Calculated properties

r2SCAN meta-GGA predicts that brittle cleavage parallel to the (011) crystallographic plane of PtSi [Pnma] (MnP-type structure, axes b < a < c, cut between atomic planes 1.03 Å apart, with Si outermost on both sides) (remark: in r2SCAN the structure is unstable, or nearly so, even before it's strained) has a rigid decohesion energy at an opening of 1.4 Å of 2.265 J m⁻², a rigid decohesion energy at an opening of 1.9 Å of 2.555 J m⁻², a rigid decohesion energy at an opening of 2.6 Å of 2.743 J m⁻², a rigid decohesion energy at an opening of 3.6 Å of 2.854 J m⁻² and an ideal work of separation (rigid, fully separated) of 2.874 J m⁻².
r2SCAN meta-GGA predicts that cleavage through a sheet of Bi on Mo sites in the (100) plane of Mo [Im-3m] (2.52 Bi per nm² or 1 per 4 primitive cells of the plane, neutral cell, cut between atomic planes 1.58 Å apart) (remark: r2SCAN probably overstates the clean faces' magnetism) has an ideal work of separation (rigid, fully separated) of 5.974 J m⁻².
r2SCAN meta-GGA predicts that brittle cleavage parallel to the (100) crystallographic plane of TiAl₃ [I4/mmm] (D022 structure, cut between atomic planes 1.91 Å apart, with Ti and Al outermost on both sides) (remark: r2SCAN probably overstates the clean faces' magnetism) has a rigid decohesion energy at an opening of 0.15 Å of 0.092 J m⁻², a rigid decohesion energy at an opening of 0.3 Å of 0.327 J m⁻², a rigid decohesion energy at an opening of 0.45 Å of 0.650 J m⁻², a rigid decohesion energy at an opening of 0.6 Å of 1.021 J m⁻², a rigid decohesion energy at an opening of 0.67 Å of 1.200 J m⁻² and a rigid decohesion energy at an opening of 0.8 Å of 1.531 J m⁻².